[r2SCAN] Mo [Im-3m], O trapped at a vacancy, O next to 5 Mo: d_min(O-Mo) = 2.04 Å, O–vacancy distance (vacancy on the nearest ideal Mo site) = 1.31 Å